First-principles data

Calculations on tetragonal Sn₄FeMn (space group I422) with DFT (r2SCAN) yield a magnetic moment of 0.0 μB/atom.
With r2SCAN+U, we obtain for triclinic SnMn₇Cu₈O₁₆ (space group P1̄) (remark: the magnetic order is undecided) a magnetic moment of 0.2 μB/atom.
Calculations on cubic AlOs (space group Pm3̄m) with r2SCAN-L yield a magnetic moment of 0.0 μB/atom.
With DFT (r2SCAN), we obtain for monoclinic Cu₂FeSc₈ (space group C2/m) a magnetic moment of 0.0 μB/atom.
Calculations on tetragonal MoSc₂O₆ (space group P4₂/mnm) with hybrid DFT (HSE06) yield a magnetic moment of 0.0 μB/atom.
With vdW-DF-cx, we obtain for trigonal FeGa₂S₄ (iron thiogallate) (space group P3̄m1) a magnetic moment of 0.0 μB/atom.
Calculations on Mn13Ge2 (space group P-1) with DFT (r2SCAN) yield a magnetic moment of 0.0 μB/atom.
With DFT (r2SCAN), we obtain for monoclinic V₃MgO₉ (space group C2/c) (remark: the magnetic order is undecided) a magnetic moment of 0.1 μB/atom.
Calculations on tetragonal MnPrSi (space group P4/nmm) with DFT (r2SCAN) (remark: 4f moments left out) yield a magnetic moment of 0.2 μB/atom.
With r2SCAN+rVV10, we obtain for double perovskite lanthanum zinc titanate a magnetic moment of 0.0 μB/atom.
With hybrid DFT (HSE06), we obtain for trigonal HfMo2O8 (space group P-3m1) a magnetic moment of 0.0 μB/atom.
Calculations on tetragonal MnCu₄Se₄ (space group I4̄2m) with r2SCAN+rVV10 yield a magnetic moment of 0.4 μB/atom.
Calculations on monoclinic HgAc₂S₄ (space group C2/m) with DFT (r2SCAN) yield a magnetic moment of 0.0 μB/atom.
Calculations on monoclinic Mn₆Ra₇O₁₉ (space group C2/m) with DFT (r2SCAN) yield a magnetic moment of 0.0 μB/atom.
With r2SCANh, we obtain for cubic Mg₃₂Si₁₅Sb (space group Im3̄m) a magnetic moment of 0.0 μB/atom.
Calculations on tetragonal MgAg₂GeO₄ (space group I4̄) with r2SCAN+rVV10 yield a magnetic moment of 0.0 μB/atom.
Calculations on tetragonal SnGa₄Sb₂Te (space group I4̄2m) with r2SCAN+rVV10 yield a magnetic moment of 0.0 μB/atom.
Calculations on hexagonal Zr₅Ge₃ (space group P6₃/mcm) with r2SCAN+rVV10 yield a magnetic moment of 0.0 μB/atom.
With DFT (r2SCAN), we obtain for orthorhombic Nb₂HfC₂N (space group Immm) a magnetic moment of 0.0 μB/atom.
Calculations on tetragonal HgMgSe₂ (space group I4̄2d) with r2SCAN+rVV10 yield a magnetic moment of 0.0 μB/atom.
Calculations on HfRh31 (space group Pm-3m) with DFT (r2SCAN) yield a magnetic moment of 0.0 μB/atom.
With HSEsol, we obtain for tetragonal Ga₂SiTe (space group I4̄2d) a magnetic moment of 0.0 μB/atom.
With DFT (r2SCAN), we obtain for orthorhombic NbCaO₃ a magnetic moment of 0.0 μB/atom.
Calculations on TbNi2GeP (space group I4mm) with DFT (r2SCAN) (remark: 4f moments left out) yield a magnetic moment of 0.0 μB/atom.
With DFT (PBEsol), we obtain for rhombohedral Ga₂V₅C₃ (space group R3̄m) a magnetic moment of 0.0 μB/atom.
With DFT (r2SCAN), we obtain for monoclinic Al₄Mo (space group Cm) a magnetic moment of 0.0 μB/atom.
With r2SCANh, we obtain for Cu2MgSnTe4 (space group I-42m) a magnetic moment of 0.0 μB/atom.
With r2SCAN+rVV10, we obtain for anti-Ruddlesden-Popper Ca4Sb2O (space group I4/mmm) a magnetic moment of 0.0 μB/atom.
With r2SCAN+rVV10, we obtain for monoclinic Al₂InP₃ (space group Cc) a magnetic moment of 0.0 μB/atom.
With rev-vdW-DF2, we obtain for monoclinic HgAsI (space group P2₁/m) a magnetic moment of 0.0 μB/atom.
Calculations on Cu3AsS4 (space group Pmn21) with DFT (r2SCAN) yield a magnetic moment of 0.0 μB/atom.
Calculations on rhombohedral BiAsSe₃ (space group R3m) with r2SCAN+rVV10 yield a magnetic moment of 0.0 μB/atom.